| compound | space group | case | method | remark | conduction-band effective mass [m_e] |
|---|---|---|---|---|---|
| NaAg2AlF6 | Fm-3m | pressure: 6 GPa | PBEsol+D3(BJ) | - | 0.45 |
| In6AlAs2P5 | Cm | - | DFT-LDA | - | 0.04 |
| ScIn3C3 | P6_3/mmc | with the lattice vectors of ScGa3C3 | HSE12s | - | 0.62 |
| calcium metavanadate | C2/m | uniaxially strained by -1% along [010] | r2SCAN meta-GGA | doubtful | 5.91 |
| LiOsAs2O6 | R3 | - | r2SCAN meta-GGA | - | 1.87 |
| Mg2SnZnO4 | P2/m | pressure: 4 GPa | BLYP+D3 | - | 0.70 |
| Hf2CN4 | P-3m1 | +3% biaxial strain in the (0001) plane | GLLB-SC | - | 0.93 |
| Ti2SnZrS8 | P3m1 | - | r2SCAN+rVV10 | - | 0.91 |
| CB4Cl6O | R3m | shear strain of +3% between the [0001] and [11-20] directions | rVV10 | doubtful: the result may have an error that comes from the set-up or the analysis | 2.68 |
| Zn2CdPb4STe6 | Cm | with the lattice vectors of Zn2CdHg4STe6 | r2SCAN meta-GGA | - | 0.37 |
| C4H9NO2Se | P-1 | - | rVV10 | doubtful | 2.21 |
| Nb9AsO25 | P4/n | - | r2SCAN meta-GGA | - | 1.05 |
| C3I3N3 | R-3c | at 4.5 GPa | DFT-LDA | - | 0.58 |
| Pb3MgSe4 | R-3m | - | r2SCAN meta-GGA | - | 0.25 |
| Mg2Pb2SnSe5 | I4/mmm | - | r2SCAN meta-GGA | - | 0.13 |
| Al4PAsSb2 | Cm | uniaxial strain ∥ [001]: +3%, transverse dimensions constant | mBJ | doubtful | 0.38 |
| C8H7SbS2 | P21 | - | rVV10 | - | 1.24 |
| ZnIn3AsTe4 | P1 | ordering with P1 symmetry, 44% of pairs unlike | DFT (PBEsol) | - | 0.06 |
| C17H22B10 | P-1 | - | rVV10 | doubtful | 5.57 |
| anti-Ruddlesden–Popper Ca4Bi2O | - | shear strain of +3.6% between the [001] and [100] directions | HSE06 hybrid DFT | - | 0.24 |
| InScN2 | Pmc2_1 | - | DFT-LDA | - | 0.37 |
| CsRb2BiO4 | I-42m | - | TASK | - | 1.20 |
| K3Rb3H4F2 | C2 | - | r2SCAN+D3(BJ)-ATM+SOC | - | 0.66 |
| BWO | Aea2 | biaxially strained by +2% in the (100) plane | r2SCAN meta-GGA | - | 1.19 |
| C7H8O | P2_1 | - | HSE06+D3(BJ) | - | 1.65 |
| Mg3Cd2HgSe6 | P3m1 | at 8 GPa | SCAN | - | 0.15 |
| NaCNS | Pbcm | - | DFT (PBEsol) | - | 1.24 |
| Cu2SiSe3 | Cc | - | HSE06 hybrid DFT | - | 0.16 |
| C2F3N | P2_1/c | pressure: 1.5 GPa | HSE06+D3(BJ) | doubtful | 2.71 |
| MgGaSiN3 | Cc | ε_biax = +2% in the (001) plane, all other strains zero | HSE06 hybrid DFT | - | 0.30 |
| Cs2PtAs2 | Cmcm | - | TASK | - | 0.97 |
| Ca3Sc4O9 | R3 | - | r2SCAN meta-GGA | - | 2.19 |